First-principles data

copper dialuminide (I4/mcm), free-standing (110) nanofilm (thickness 3.11 nm), 29 atomic layers, Al termination on both faces, as-cut d12 = 1.35 Å to the subsurface Al layer, ordered O overlayer on the top face, coverage 4.9 atoms nm⁻² by PBEsol on rescaled r2SCAN geometries (remark: not checked against measurements) => adsorption energy per O atom (against ½ O2, negative if bound, without zero-point energy) -4.13 eV